First-principles data

Task: estimate the rev-vdW-DF2//r²SCAN+rVV10 result for the reaction O-H* + HfI4 → O-HfI3* + HI at a full inhibitor layer of (dimethylamino)trimethylsilane (bound by SiMe3(NMe2) + H* → SiC3H9* + C2H7N; 2.8 per nm²) on amorphous SiO2 with 4.1 OH per 100 Å² of surface (cell footprint 1.45 nm²) (remark: not checked against measurements; an unconfirmed saddle; one patch of a glass that a learned potential made; the slab has a lower form).
Answer: apparent activation energy relative to the separated reactants 1.82 eV, activation energy Ea referenced to the adsorbed state 2.19 eV and change in transition-state energy due to the inhibitor (inhibited − uninhibited, most favorable site on each) 2.40 eV

Q: What does r²SCAN+rVV10 give for an unsupported 6-cation-layer (001) slab cleaved from ferroelectric o-ZrO2 (Pca21) (in-plane lattice biaxially strained by -3%, c is the polar axis, negative face decorated with H⁺ and positive face with OH⁻, each at 1 per 25 Å²) (remark: not checked against measurements; sensitive to the arrangement of H; the k-mesh can miss a band edge)?
A: The ionization energy at the positive polar face is 5.96 eV, the IE of the P⁻ face is 6.70 eV, the EA of the positively polarized surface is 2.91 eV, the E_vac − E_CBM at the negative polar face is 3.65 eV and the calculated band gap (counting any surface states) is 3.04 eV.

Q: What does r²SCAN+rVV10 on rescaled rev-vdW-DF2 geometries give for Ru(10-15) (stepped surface) with Cu on one top-plane Ru site (remark: the same calculation in rev-vdW-DF2 missed its lab check on pure metals)?
A: The Cu_Ru defect formation energy with chemical potentials from solid Cu and solid Ru is -0.29 eV and the segregation energy relative to the equivalent site 3.9 Å below the surface (negative if this site is favored) is -1.12 eV.

Q: What does ωB97M-V/SMD//B3LYP-D4 give for the fourth intermediate in the aqueous cleavage of the Si-N bond of Si(NH2)2F-NH2 (a cluster model of silicon nitride) by water (helped by H3PO4) (3 further explicit waters, etchant at 1 mol/L, associative path; at this point: adduct)?
A: The Wiberg bond index of the Si–N bond to the leaving group is 0.59, the IAO partial charge of the central Si is 1.89 e, the IAO charge q(N) of the leaving atom is -0.83 e and the new-bond Si–O Wiberg index is 0.82.

Task: estimate the r²SCAN+rVV10 result for the reaction Si-CH3 + H2O → Si-OH + CH4 of one molecule with one Si-CH3 bond in hydrogenated amorphous SiC with 42 atomic percent hydrogen (simulated as Si40C44H60) (at one 1.89 Å bond picked for a low product, with the attacked Si bonded to 3 C and 1 Si, and the leaving C to 3 H and 1 Si at angles of 107°, 107° and 119° to the bond) (remark: this method missed its lab check on reaction energies; the glass is a bond-switching model).
Answer: G(products) − G(reactants) at 25 °C with the by-product in the gas phase and each gas at 1 bar -1.31 eV, G(products) − G(reactants) at 400 °C with the by-product in the gas phase and each gas at 1 bar -1.27 eV and G(products) − G(reactants) at 900 °C with the by-product in the gas phase and each gas at 1 bar -1.20 eV

Task: estimate the r²SCAN result for an In atom (bonded to 4 O; 2.52 Å from the defect) at interstitial H (charge -1; as H on metal; nearest metals Ga at 1.5 Å, Zn at 2.5 Å, In at 2.5 Å, Ga at 3.0 Å and Zn at 3.4 Å) in amorphous multicomponent oxide with In, Ga and Zn cations in a mole ratio of 1:3:2 (remark: not checked against measurements; a learned potential made the glass; usually not the lowest form at this charge; without the cell's charged background, about 0.2 eV higher per unit of positive charge; with the core hole its sign may differ).
Answer: ΔEB(In 1s, initial state) with respect to the pristine-film In average -0.42 eV and initial-state indium 1s core-electron binding energy minus that of the same atom without the defect -0.34 eV

Q: What does LAK on r²SCAN geometries give for an O atom (bonded to 2 Ga and 1 Zn at 1.81 to 1.97 Å) in amorphous InGaZnO4 with a low mass density of 5.24 g cm⁻³ (quenched structure 3, no defects) (remark: such values missed their lab check; a learned potential made the glass)?
A: The ¹⁷O quadrupole coupling constant (C_Q) is 4.79 MHz.

Task: estimate the rev-vdW-DF2 result for Ir(C2H4)(CO)3 adsorbed on the Ir (111) facet (remark: a ligand is bound by another atom than usual; some starts fell apart, so it may be short-lived).
Answer: nearest-neighbour distance from adsorbate Ir to surface Ir 2.62 Å, d_min(C–Ir), adsorbate C to surface Ir 1.99 Å, longest iridium-carbon bond length in the adsorbate 2.18 Å, internal C-C bond length of the adsorbate 1.42 Å, longest carbon-oxygen bond length in the adsorbate 1.25 Å and Ir–O bond length in the adsorbate 2.26 Å

Task: estimate the r²SCAN result for Lu-substituted polar orthorhombic Hf0.5Zr0.5O2 with Lu on 6.25% of cation sites and 1.56% of the O sites vacant to compensate it (one Hf15Zr15Lu2O63 quasi-random supercell as a single-domain (111) film, equibiaxial strain of +2%, Voigt axes set with 1 on the long axis and 3 on the polarization vector counted from the fluorite structure) (remark: not checked against measurements).
Answer: elastic stiffness constant C11 275 GPa, elastic stiffness constant C22 367 GPa, elastic stiffness constant C33 371 GPa, elastic stiffness constant C23 112 GPa, elastic stiffness constant C13 72 GPa and elastic stiffness constant C12 97 GPa

Q: What does r²SCAN give for an O atom (bonded to 2 Ga and 1 Zn; 3.52 Å from the defect) at interstitial H (charge +1; as a hydroxyl; nearest metals In at 2.7 Å, In at 2.8 Å, In at 2.9 Å, In at 3.0 Å and In at 3.1 Å) in amorphous In-Ga-Zn oxide (In:Ga:Zn = 4:1:1) (remark: not checked against measurements; a learned potential made the glass; includes a lasting rearrangement of the glass; without the cell's charged background, about 0.2 eV higher per unit of positive charge; with the core hole its sign may differ)?
A: The ΔEB(O 1s, initial state) with respect to the pristine-film O average is 0.23 eV and the initial-state oxygen 1s core-electron binding energy minus that of the same atom without the defect is -0.04 eV.

Task: estimate the ωB97M-V//PBE0-D3(BJ) result for the gas-phase reaction Fe(Me-amd)3 + H2O → Fe(OH)(Me-amd)2 + HMe-amd (Me-amd: N,N'-dimethylacetamidinato) (remark: not checked against measurements; a ground state's spin is unsure).
Answer: ΔH(298 K) of reaction 11.0 kJ/mol, Gibbs free energy change of the reaction at 298 K and 1 bar 0.0 kJ/mol, Gibbs free energy change of the reaction at 500 K and 1 bar -10 kJ/mol and Gibbs free energy change of the reaction at 700 K and 1 bar -20 kJ/mol

Q: What does scalar-relativistic r²SCAN give for an isolated pair of neutral Sb and Ta atoms (lowest electronic state found, relative to the separate atoms) (remark: not checked against measurements)?
A: The pair interaction energy at an interatomic distance of 0.9 Å is 448.3 eV and the pair interaction energy at an interatomic distance of 1 Å is 285.4 eV.

Q: What does r²SCAN ΔSCF on r²SCAN+rVV10 geometries give for an N atom (bonded to 2 C and Ta, and to Si of the surface; N-C 1.48 Å, N-Ta 2.47 Å, N-surface Si 1.89 Å) of intact adsorbed Ta(NMe2)5 on bare Si(100) in the p(2×2) buckled-dimer reconstruction (surface coverage 0.85 nm⁻²) (remark: its lab check passed, but had no case like this; partly dissociated, with a bond stretched by over 18%; at best metastable, as a reacted form is lower)?
A: The N 1s core-electron binding energy (CEBE) from the adsorbate-free substrate's vacuum level on a scale anchored to one measured line is 404.71 eV.

Q: What does r²SCAN+rVV10 give for XeF2 on hydroxylated m-HfO2(-111) (2.3 terminal OH, 2.3 bridging OH, 2.3 H2O per nm²) (associative (non-dissociative) adsorption at 0.76 nm⁻²) (remark: at best metastable, as a reacted form is lower in r2SCAN+rVV10)?
A: The minimum nonbonded Xe(ads)···O(surf) distance is 3.24 Å and the maximum change in Xe–F bond length upon adsorption is 0.022 Å.

Q: What does r²SCAN+rVV10 give for ZnEt2 adsorbed on a free monolayer of h-BN (associative (non-dissociative) adsorption at 0.74 nm⁻²)?
A: The net QTAIM charge of the adsorbate is -0.01 e and the change in vacuum level on adsorption is 0.04 eV.

Task: estimate the RPBE//rev-vdW-DF2 result for RhH(CO)(a) → Rh(CO)(a) + H(a) on the Rh(111) facet.
Answer: activation barrier relative to the adsorbed reactant 0.07 eV

Q: What does ωB97X-D3(BJ) give for gaseous Sr(O2CH)⁻ (singlet, anion of: (formato)strontium)?
A: The zero-point energy correction is 0.608 eV, the lowest harmonic frequency is 161 cm^-1 and the highest vibrational frequency in the harmonic approximation is 2926 cm^-1.

Q: What does HSE give for AlN (wurtzite), Gd content 8.33% of cation sites (zero external stress, random alloy modelled by one Al44Gd4N48 SQS) (remark: this method missed its lab check; 4f levels left out)?
A: The calculated band gap (counting any defect levels) is 4.82 eV.

Task: estimate the rev-vdW-DF2//r²SCAN+rVV10 result for Ta(NtBu)(NEt2)3 adsorbed on hydroxylated bixbyite Y2O3(111), with 3.1 bridging OH per nm² (associative (non-dissociative) adsorption at 0.52 nm⁻²) (remark: not checked against measurements).
Answer: adsorption energy E_ads (negative = exothermic) -1.18 eV

Q: What does r²SCAN-D4//ωB97X-D3(BJ) give for dissociative electron attachment to gas-phase B2Cl4 yielding Cl⁻ and BCl2BCl (parent molecule: diboron tetrachloride) (remark: not checked against measurements)?
A: The thermochemical threshold at 0 K is 1.02 eV.

Task: estimate the scalar-relativistic r²SCAN result for an isolated neutral Cu–Cd atom pair (lowest-energy state found, with respect to the isolated atoms) (remark: not checked against measurements).
Answer: pair interaction energy at an interatomic distance of 0.7 Å 631.1 eV, pair interaction energy at an interatomic distance of 0.8 Å 383.7 eV, pair interaction energy at an interatomic distance of 0.9 Å 241.4 eV, pair interaction energy at an interatomic distance of 1 Å 154.2 eV, pair interaction energy at an interatomic distance of 1.1 Å 98.97 eV and pair interaction energy at an interatomic distance of 1.2 Å 63.03 eV

Q: What does optB88-vdW//r²SCAN+rVV10 give for the reaction pyrrole → NC4H4* + H* (by N-H scission) on bare Cu(111) (0.88 nm² cell) (remark: not checked against measurements)?
A: The ΔE_rxn (separated reactants → adsorbed products, surface annealed) is -0.29 eV.

Q: What does r²SCAN+rVV10 on r²SCAN geometries give for interstitial Al in a-SiCN:H with 21 at.% H (mean of per-cell minimum-energy sites) (remark: not checked against measurements; the glass is a bond-switching model; the guest binds to a flaw of the glass in some cells)?
A: The transition level (+3/+1) above Ev is 0.08 eV.

Task: estimate the rev-vdW-DF2 result for substrate-free 1L 1T-ZrS2 containing an intralayer S interstitial (remark: the same atoms are lower as another defect; depends on the cell's size; not checked against measurements).
Answer: binding energy of the free neutral atom to the sheet (positive if bound) 0.20 eV

Task: estimate the RPBE//rev-vdW-DF2 result for the dissociation of adsorbed C2H4 into adsorbed CH2CH and H on the Al/Co-terminated CoAl(110) surface.
Answer: activation barrier relative to the adsorbed reactant 0.35 eV and TS energy vs. gas-phase reactant -0.27 eV

Q: What does HSE give for N substituting for S (NS) in tungstenite (WS2) [P63/mmc] (Δμi = 0 for all elements, relative to the elemental phases) (remark: not checked against measurements)?
A: The defect formation energy E^f for a mid-gap Fermi level is 1.42 eV, the favoured charge state with the Fermi energy at the middle of the band gap is -1 e, the E_f(q = 0, EF = E_VBM) is 1.90 eV and the E_f(q = -1, EF = E_VBM) is 2.22 eV.

Task: estimate the transition-state theory on optB88-vdW//r²SCAN+rVV10 result for the reaction Ru(EtCp)2 → C14H17Ru* + H* (by C-H scission; Ru(EtCp)2 = bis(ethylcyclopentadienyl)ruthenium) at a full inhibitor layer of butylphosphonic acid (bound by BuPO3H2 → PC4H10O3* + ½ H2; 5.9 per nm²) on bare Mo(110) (1.54 nm² cell, gas at 10 Pa) (remark: not checked against measurements; a surface atom is drawn up, over an unknown barrier; an inhibitor lifts off the surface, over an unknown barrier; from a constrained structure, not a true saddle; includes a rearrangement of the surface; its electronic state is in doubt; the inhibitors move aside, over an unknown barrier; with estimated vibrations).
Answer: log10 of the surface reaction rate constant relative to the adsorbed state, k in s⁻¹, T = 250 °C -71.5

Q: What does LAK on r²SCAN geometries give for a Ga atom (neighbours O at 1.91, 1.95, 2.03 and 2.16 Å; nearest metal Ga at 2.86 Å; 2.02 Å from the defect) with the most spin in its sphere at an O vacancy (charge +1; the missing O was bonded to 2 Ga and 2 Zn; nearest metals Ga at 2.0 Å, Ga at 2.1 Å, Zn at 2.5 Å, Zn at 2.7 Å and Ga at 3.1 Å) in amorphous Ga-Zn oxide (Ga:Zn = 5:1) (remark: a learned potential made the glass; this form is never the stable one in HSE06)?
A: The local s spin magnetization inside the PAW sphere is 0.204 electrons, the p-projected spin density integrated over the atomic PAW sphere is 0.080 electrons and the d contribution to the atomic spin moment inside the PAW sphere is -0.006 electrons.

Task: estimate the RPBE on r²SCAN geometries result for slip by 1/3[-12-10] on (10-11) in Zr [P63/mmc] (remark: not checked against measurements).
Answer: unstable stacking fault energy γ_usf with in-plane relaxation also allowed 606 mJ/m²

Q: What does PBE0-D3(BJ) give for the gas-phase reaction TiPhCl3 → TiCl3 + Ph (remark: not checked against measurements)?
A: The ΔH_diss(298 K) of the bond is 248.7 kJ/mol and the ΔS(298 K, 1 bar) for the reaction is 170 J/(mol K).

Task: estimate the GGA-PBEsol result for Ga-substituted polar orthorhombic ZrO2 with Ga on 6.25% of cation sites and 1.56% of the O sites vacant to compensate it (one Zr30Ga2O63 quasi-random supercell as a single-domain (001) film, equibiaxial strain of -3%, Voigt axes set with 1 on the long axis and 3 on the polarization vector counted from the fluorite structure) (remark: not checked against measurements).
Answer: elastic stiffness constant C44 70 GPa, elastic stiffness constant C55 73 GPa and elastic stiffness constant C66 122 GPa

Q: What does RPBE on r²SCAN geometries give for an Ir atom dissolved interstitially in amorphous WN (relaxed from the largest voids, site-averaged) (remark: the same calculation in r2SCAN missed its lab check; a learned potential made the glass; the glass settled further at some sites; other atoms move most in some hops; single hops understate the barrier to diffusion)?
A: The minimum migration energy for one hop is 1.32 eV and the insertion energy at the transition state of the easiest hop, with respect to bulk Ir is 2.38 eV.